Calculated properties

With r2SCAN+U, we obtain for KCe(CO₃)₂ (space group C2/c) a mean Bader charge (K) of 0.89 e, a mean Bader charge (Ce) of 2.29 e, a mean Bader charge (C) of 2.36 e and a mean Bader charge (O) of -1.32 e.

With r2SCAN meta-GGA, we obtain for V₄AuSiC₂ (space group P6̄m2) a mean Bader charge (V) of 1.30 e, a mean Bader charge (Au) of -0.85 e, a mean Bader charge (Si) of -0.79 e and a mean Bader charge (C) of -1.78 e.

With r2SCAN+rVV10, we obtain for BaScSb (space group P4/nmm) a unscreened plasma energy of free electrons of 1.81 eV, a least unscreened plasma energy over polarisations of 1.69 eV, a lowest plasmon of 10.93 eV, a sunlight absorbed by an opaque piece of 67 %, a daylight through a 10 nm film of 57 % and a width of hyperbolic range of 0.00 eV.

As measured, UCu5 (F-43m) has a band gap of 0 eV (a metal, no gap). With r2SCAN meta-GGA, we obtain for UCu₅ (space group F4̄3m) a calculated band gap with spin-orbit coupling of 0.00 eV.

Calculations on PuHCl₄ (space group P1̄) with r2SCAN+rVV10 yield a hole mass (at 4° from c) of 30 m_e.

Calculations on Nb3PtN (space group Cmcm) with r2SCAN meta-GGA (remark: elastically unstable) yield an elastic constant (C11) of 313 GPa, an elastic constant (C12) of 201 GPa, an elastic constant (C13) of 213 GPa, an elastic constant (C22) of 332 GPa, an elastic constant (C23) of 174 GPa and an elastic constant (C33) of 405 GPa.

With r2SCAN+rVV10, we obtain for C₁₄H₁₀N₂O₆V (space group P1̄) a volume of 10.1 Å³/atom.

With r2SCAN meta-GGA, we obtain for K2EuP4O12 (space group I-4) a mean electron mass of 0.53 m_e.

Calculations on YRu3Si2 (space group P6/mmm) with r2SCAN meta-GGA yield a field gradient Vzz (Si) of -3.70 ×10²¹ V/m² and a field gradient's asymmetry (Si) of 0.00.

With r2SCAN meta-GGA, we obtain for CrAlSi (space group Fdd2) an elastic constant (C44) of 81.2 GPa, an elastic constant (C55) of 109 GPa and an elastic constant (C66) of 105 GPa.

With r2SCAN meta-GGA, we obtain for Ba₃UO₆ (space group P2₁/c) a field gradient Vzz (U) of 13.0 ×10²¹ V/m² and a field gradient's asymmetry (U) of 0.74.

Calculations on Fe₅Co₄ (space group I4/mmm) with r2SCAN meta-GGA yield a log moment slope with log volume of 0.41 and a hydrostatic bulk modulus of 199 GPa.